silicon-I, complex of a substitutional gold impurity and sodium at an interstitial site, charge +1, spin 1/2, about Cs symmetry, nucleus: Si with 4 Si at 2.33 to 2.36 Å, 2.33 Å from the atom with the most spin, mean of 2 alike; HSE06 hybrid DFT (remark: the ground state is unsure; the isotropic part lacks core polarization); principal ²⁹Si hyperfine value (smallest in size) -1.39 MHz; principal ²⁹Si hyperfine value (middle in size) -2.64 MHz; principal ²⁹Si hyperfine value (largest in size) -14.5 MHz
gas-phase protolysis Ir(CH2CHCHCH2)Cp + HCl → Ir(CH2CHCHCH2)Cl + CpH; ωB97X-D3(BJ); activation entropy at 298 K and 1 bar (from separated reactants, singlet path) -132.5 J/(mol K); zero-point contribution to the activation enthalpy (from separated reactants, singlet path) -4.9 kJ/mol
amorphous In2O3, O atom (bonded to 4 In at 2.08 to 2.36 Å), defect-free, quenched sample 5; LAK on r2SCAN geometries (remark: such values missed their lab check; a learned potential made the glass); quadrupole coupling C_Q of ¹⁷O -3.09 MHz
sapphire (alumina), complex of gallium replacing aluminum and magnesium replacing aluminum, defect charge 0, electron spin 1/2, point symmetry ~C1; HSE06 hybrid DFT; net spin on all the Al atoms -0.01 electrons; net spin on all the Ga atoms 0.00 electrons; net spin on all the Mg atoms 0.00 electrons; net spin on all the O atoms 1.02 electrons